crystal  method  remark  result
amorphous niobium lanthanum hafnium oxide (La/(Nb+La+Hf) = 0.35, Hf/(Nb+La+Hf) = 0.15)  r²SCAN+rVV10  a learned potential made the glass  site-averaged Hf Born charge 5.18 e; site-averaged La Born charge 4.44 e; site-averaged Nb Born charge 5.62 e; site-averaged O Born charge -2.48 e
amorphous Zr59Si41 oxide  r²SCAN+rVV10  a learned potential made the glass  site-averaged O Born charge -2.18 e; site-averaged Si Born charge 3.55 e; site-averaged Zr Born charge 4.88 e